formula	space group	method	result
KAg2Cl3	Cmcm	r²SCAN with spin–orbit coupling	spin splitting of the valence band 0.00 meV; k-linear spin-splitting coefficient of the valence band 0.00 eV Å; spin-orbit-induced spin splitting in the conduction band 0.00 meV; conduction band spin splitting parameter α_c 0.00 eV Å
C7H13NO2S2	P21	r²SCAN with spin–orbit coupling	spin splitting of the valence band 1 meV; spin-orbit-induced spin splitting in the conduction band 0.00 meV
KNO2	Cm	r²SCAN with spin–orbit coupling	spin splitting of the valence band 0.00 meV; spin-orbit-induced spin splitting in the conduction band 0.00 meV
RbYO2	R-3m	r²SCAN with spin–orbit coupling	spin splitting of the valence band 0.00 meV; k-linear spin-splitting coefficient of the valence band 0.00 eV Å; spin-orbit-induced spin splitting in the conduction band 0.00 meV; conduction band spin splitting parameter α_c 0.00 eV Å
CsKIn2Cl4	P2/m	r²SCAN with spin–orbit coupling	spin splitting of the valence band 0.00 meV; k-linear spin-splitting coefficient of the valence band 0.00 eV Å; spin-orbit-induced spin splitting in the conduction band 0.00 meV; conduction band spin splitting parameter α_c 0.00 eV Å
AgBiPdS3	P212121	r²SCAN with spin–orbit coupling	spin splitting of the valence band 25 meV; spin-orbit-induced spin splitting in the conduction band 19 meV
SiSeS	P21/c	r²SCAN with spin–orbit coupling	spin splitting of the valence band 0.00 meV; k-linear spin-splitting coefficient of the valence band 0.00 eV Å; spin-orbit-induced spin splitting in the conduction band 0.00 meV; conduction band spin splitting parameter α_c 0.00 eV Å
β-LaSc3(BO3)4	R32	r²SCAN with spin–orbit coupling	spin splitting of the valence band 0.00 meV; spin-orbit-induced spin splitting in the conduction band 10 meV